Computed values

RPBE on r2SCAN+rVV10 geometries run on isolated Ca atom on free-standing monolayer 1H-MoS₂ containing a tilt grain boundary of misorientation angle 21.8° made of 5- and 7-membered rings with Mo-Mo homoelemental bonds (remark: not checked against measurements; the saddle is unconfirmed) finished: Eb for penetration through the sheet, from the landing site = 5.53 eV